We ran transition-state theory on RPBE with PBEsol's prefactor on an isolated Rh adatom at an Ta-alloyed A-type step edge on Rh(111) (Ta in alternate edge sites) (remark: the same calculation in r2SCAN+rVV10 missed its lab check on barriers; the added element's arrangement is assumed) and found that its rate per path of descending the step by a hop (25 °C) is 13000 s⁻¹, its rate per path of descending the step by a hop (100 °C) is 600000 s⁻¹, its rate per path of descending the step by a hop (250 °C) is 4.7e+07 s⁻¹ and its rate per path of descending the step by a hop (400 °C) is 5.3e+08 s⁻¹.